DFT results

r²SCAN+rVV10 run on CaRbGeBr₅ in C2/c, monoclinic finished: mean Bader basin volume (Rb) = 28.3 Å³, mean Bader basin volume (Ca) = 14.0 Å³, mean Bader basin volume (Ge) = 20.3 Å³, mean Bader basin volume (Br) = 40.8 Å³